| Compound | Symmetry | Theory | Result |
|---|---|---|---|
| trigonal Br6 Cs1 Na1 Pt1 | P312, No. 149 | r2SCAN+rVV10 | average Bader charge of Cs 0.88 e; average Bader charge of Na 0.86 e; average Bader charge of Pt 0.71 e; average Bader charge of Br -0.41 e |
| monoclinic Cl1 Rb1 Te2 Th1 | P2$_{1}$/m, No. 11 | r2SCAN+rVV10 | b-axis electron effective mass 0.43 m_0; c-axis electron effective mass 0.96 m_0 |
| tetragonal iron thioindate (FeIn$_{2}$S$_{4}$) | I$\bar{4}$2m, No. 121 | r2SCAN+rVV10 | avg. spin mag. moment per Fe (own + induced) 4 Bohr magnetons |
| orthorhombic Co2 Mn1 Sn3 | Cmmm, No. 65 | r2SCAN | absolute value of the spin moment μ$_{S}$ at the Mn site (SOC included) 3.32 Bohr magnetons |
| monoclinic As4 Co2 Hf3 Pd2 | Pm, No. 6 | r2SCAN | average Bader charge of Hf 1.70 e; average Bader charge of Co -0.21 e; average Bader charge of Pd -0.52 e; average Bader charge of As -0.91 e |
| orthorhombic Cu4 Fe2 O15 Sr4 Y2 | Fmmm, No. 69 | r2SCAN+U | volume per atom 12.2 Å3/atom |
| monoclinic Dy1 Rb3 Sc2 Te6 | C2/m, No. 12 | r2SCAN+rVV10 | CBM effective mass 0.64 m_0 |
| Sr4CaSi3 | I4/mcm | r2SCAN | volume per atom 31.4 Å3/atom |
| K2Ca4Si8O21 | P-1 | r2SCAN | average Bader charge of K 0.88 e; average Bader charge of Ca 1.65 e; average Bader charge of Si 3.32 e; average Bader charge of O -1.67 e |
| hexagonal Ni1 Sn1 Y1 | P$\bar{6}$2m, No. 189 | r2SCAN | resistivity × MFP, worst axis 39.1 ×10⁻¹⁶ Ω m² |
| YCu11Al | C2/m | r2SCAN | R(450 nm) 59 %; R(550 nm) 62 %; R(633 nm) 73 %; R(650 nm) 74 % |
| C10H13Cl3CoN4 | Cc | r2SCAN+rVV10 | effective electron mass in the a direction 9.3 m_0; electron effective mass perpendicular to the ab plane 20 m_0; b-axis electron effective mass 22 m_0 |
| teschemacherite (NH$_{4}$HCO$_{3}$) | - | r2SCAN+rVV10 | second-order elastic constant C$_{11}$ 23.6 GPa; second-order elastic constant C$_{12}$ 17.5 GPa; second-order elastic constant C$_{13}$ 15.1 GPa; second-order elastic constant C$_{22}$ 46.4 GPa; second-order elastic constant C$_{23}$ 23.2 GPa; second-order elastic constant C$_{33}$ 68.1 GPa |
| tetragonal Ir2 Ta1 Ti5 | P$\bar{4}$m2, No. 115 | r2SCAN | volume scaling exponent of the magnetic moment 2.02; incompressibility K 191 GPa |
| cubic F7 Li4 Sc1 | F$\bar{4}$3m, No. 216 | r2SCAN | E above hull 21 meV atom⁻¹; energy of cohesion 4.89 eV atom⁻¹; mass density 2.31 g/cm³ |
| banalsite (Na$_{2}$BaAl$_{4}$Si$_{4}$O$_{16}$) | Iba2, No. 45 | r2SCAN+SOC | energy separation of the spin-split valence bands 0.00 meV; SOC-induced conduction-band spin splitting 0.00 meV |